DFT results

Q: What does DFT-PBE give for PbMgSSe (space group P3m1) (remark: without LO-TO splitting)?
A: The top zone-centre optical mode is 246 1/cm.

Q: What does DFT-PBEsol give for KLaRu2O6 (space group P4/mmm) (remark: doubtful)?
A: The magnetization M is 0.07 μ_B/atom.